DFT results

compound, symmetry, case, functional, theoretical density [g/cm3], mean distance to the closest neighbouring atom [Å], a [Å], lattice constant b [Å], c lattice constant [Å], mean interatomic distance between tin and its 4 nearest neighbouring atoms [Å]
SnZrS3Te, P1, 1/1 SL, r²SCAN, 3.643, 2.467, 5.985, 6.178, 6.678, 2.500